First-principles data

a regular Hf atom (as a self-trapping site) near the interface of amorphous HfO2 on amorphous SiO2 (interface 2, depth 0.9 Å into a-HfO2, 5 oxygen neighbors) was studied in hybrid DFT (HSE06) (remark: one site in one model; shallow levels aren't counted), where its stable charge across the gap of amorphous HfO2 equals 0.00 e.